## HCO(ads) → CH(ads) + O(ads) on Al-terminated NiAl(100)
optB88-vdW//rev-vdW-DF2 results
remark: the same calculation in rev-vdW-DF2 missed its lab check
transition-state energy relative to the adsorbed reactant: 0.37 eV

## wurtzite gallium nitride [P6₃mc, No. 186], In–vacancy complex (In_Ga–V_Ga), net spin 2 μB at charge +1 and 3 μB at charge 0
HSE results
remark: the same atoms are lower as another defect; may be a broken-symmetry spin state; the spin is unsure
configuration coordinate displacement ΔQ for the +1/0 transition: 1.92 amu^½ Å
peak atomic displacement for the +1/0 charge-state pair: 0.21 angstrom

## ferroelectric orthorhombic hafnium oxide, La–Ta complex (La_Hf–Ta_Hf), charge -3, spin 1/2, about C1 symmetry, nucleus: La with 8 O at 2.23 to 2.57 Å, part of the defect, 3.59 Å from the atom with the most spin
r2SCAN on HSE06 geometries results
remark: hardly checked against measurements for such a metal; the electron may be partly the host's own; the isotropic part lacks core polarization
isotropic hyperfine constant a_iso of ¹³⁹La: -0.04 MHz
anisotropic ¹³⁹La hyperfine coupling constant b (A∥ = a + 2b): 0.55 MHz

## an NbOI2-type monolayer of TaOClBr (Cl and Br on alternate bridges, with the metals paired across Cl), relaxed from a polar start
LDA results
remark: not checked against measurements; it has no polar well
metal-oxygen chain-axis lattice constant: 3.821 angstrom
lattice parameter along the halogen-bridged axis: 6.733 angstrom
geometric thickness (between the outermost planes of atomic centers): 3.87 angstrom
metal pairing distortion, long minus short metal–metal distance across the halide bridges: 0.966 angstrom

## Ag in place of one Mo atom 2.4 Å below the Si-terminated hexagonal MoSi2(10-11) surface
r2SCAN+rVV10 on rescaled rev-vdW-DF2 geometries results
remark: the same calculation in rev-vdW-DF2 missed its lab check on pure metals; metastable, as a structure with a displaced host atom lies lower
substitutional formation energy E_form (Ag supplied by solid silver, Mo removed to solid molybdenum): 3.04 eV
energy of segregation from the corresponding site 4.6 Å deep to this site (negative if favorable): -0.67 eV

## clean Rh(111), C atom (in C4H10NSi; bonded to 2 H, N and C; one of 2 alike) of reacted SiH3(NEt2) (split into C4H10NSi (on Rh) and 3 × H (on Rh)), coverage 1.01 per nm²
r2SCAN+rVV10 results
remark: other products may be lower
shortest C–H bond length: 1.09 angstrom
d_max(C–H): 1.10 angstrom
r(C-N): 1.47 angstrom
d(C–C): 1.52 angstrom
height h above the top non-H atom of the adsorbate-free slab: 4.0 angstrom

## a-In-Ga-O (cation ratio In:Ga = 3:1), Ga atom (bonded to 6 O; 3.49 Å from the defect) at an O vacancy (charge 0; the missing O was bonded to 4 In; nearest metals In at 1.7 Å, In at 2.3 Å, In at 2.6 Å, In at 2.7 Å and Ga at 2.9 Å)
LAK on r2SCAN geometries results
remark: such values missed their lab check; a learned potential made the glass; it may ionize in a larger cell
C_Q (e²qQ/h) of ⁷¹Ga: 20.7 MHz

## amorphous Ga-Zn oxide (Ga:Zn = 5:1), O atom (bonded to 3 Ga at 1.82 to 2.12 Å), defect-free, quenched sample 5
HSE06 on r2SCAN geometries results
remark: such values missed their lab check; a learned potential made the glass
¹⁷O quadrupole coupling C_Q (eQV_zz/h): 5.50 MHz

## MoO₂Cl₂* + B* → MoO₂Cl* + BCl* over Mo(321) at an B precoverage of 16.2 per nm², 1.11 nm² cell
harmonic transition-state theory on r2SCAN+rVV10//rev-vdW-DF2 results
remark: the same calculation in rev-vdW-DF2 missed its lab check on clean surfaces' barriers; it may split as it lands; the barrier may be far too high, as the path may not begin at the reactant's lowest pose; the surface itself rearranges; the layer rearranges into a higher form than its reference, and a lower one may exist; the search may have missed a lower arrangement of the layer; may be too fast, as any rise to the separated fragments isn't counted
log10 k_fwd (s⁻¹ per site, unit coverages) at 200 °C: -2.5
log10 k_fwd (s⁻¹ per site, unit coverages) at 300 °C: 0.2
log10 k_fwd (s⁻¹ per site, unit coverages) at 400 °C: 2.1

## CH3C(CH3)NH adsorbed on Hf/N-terminated HfN(100)
rev-vdW-DF2 results
change in zero-point energy upon adsorption: -0.04 eV
net QTAIM charge on the adsorbate: -1.15 e
Δφ on adsorption at 1.03 nm² per adsorbate: 0.30 eV
maximum harmonic vibrational wavenumber of the adsorbate: 3292 cm⁻¹

## 4H-silicon carbide, substitutional Tc on the Si site, 4H polytype, charge 0, spin 1/2, on the quasi-cubic site of Si, about C1 symmetry, nucleus: Si with 4 C at 1.88 to 1.90 Å, 3.04 Å from the atom with the most spin
PBEsol on HSE06 geometries results
∫(ρ↑ − ρ↓) dV over the atom's Voronoi cell: 0.010 electrons

## cubic yttrium oxide [Ia-3, No. 206], N–N complex (N_O–N_O), charge +1, spin 1/2, about C2 symmetry, nucleus: Y with 4 O at 2.25 Å and 2 N at 2.27 Å, 2.27 Å from the atom with the most spin
r2SCAN on HSE06 geometries results
∫(ρ↑ − ρ↓) dV over the atom's Voronoi cell: -0.004 electrons

## reaction Pt(CH3)2(cod)(g) + 45/4 O2(g) → Pt(s) + 10 CO2(g) + 13/2 H2(g) + 5/2 H2O(g), cod: 1,5-cyclooctadiene
ωB97M(2) with measured sublimation enthalpies results
remark: the same calculation in ωB97M-V missed its lab check
enthalpy change of the reaction at 298 K: -47.32 eV

## amorphous In-Zn oxide (In:Zn = 2:1), hydroxyl's O at an O vacancy holding two H (charge +2)
LAK on r2SCAN geometries results
remark: such values missed their lab check; a learned potential made the glass; some sites include a lasting rearrangement of the glass
mean absolute ¹⁷O NQCC (C_Q) of 8 oxygen sites: 5.59 MHz
¹⁷O C_Q magnitude (min of 8 sites): 3.17 MHz
largest absolute ¹⁷O NQCC (C_Q) of 8 oxygen sites: 6.61 MHz
1σ scatter of absolute ¹⁷O C_Q values over 8 sites: 1.22 MHz

## SiH3SiHSiH3 adsorbed on Ru/Si-terminated CsCl-type RuSi(110) precovered with 7.2 Cl per nm², 0.97 nm² cell
optB88-vdW//rev-vdW-DF2 results
remark: the same calculation in rev-vdW-DF2 missed its lab check on clean surfaces; the surface itself rearranges; the layer rearranges into a higher form than its reference, and a lower one may exist; an adsorbate has partly split; an adsorbed state may be short-lived; a bond is so stretched that an adsorbate may be little more than its pieces; the clean surface was searched harder than the layer
coverage-induced change in adsorption energy from the clean surface (positive if weaker): 0.88 eV

## bilayer of boron phosphide on MoSSe (Se-Mo-S from the bottom) in AbA Bc stacking, sites lettered from the bottom, anions in capitals, strained to a common lattice
rev-vdW-DF2 in Quantum ESPRESSO on VASP's geometries results
remark: not checked against measurements; a Janus layer's step is sensitive to this code's pseudopotentials
out-of-plane potential difference (top minus bottom, in vacuum): -441.5 mV